Computed values

Cd<sub>4</sub>Zn<sub>3</sub>S<sub>5</sub>Te<sub>2</sub> in #160, at 3 GPa | PBEsol | volume: 23.5 Å³/atom
KNO3 in R3m | GW (G₀W₀@PBE) | theoretical smallest direct gap: 7.095 eV
NaAlSe<sub>2</sub> in #166 | MS-B86bl | formation energy: -1.02 eV/atom
Ti<sub>3</sub>Fe in #71 | PET-OMat-S (machine-learned potential) | volume: 15.0 Å³/atom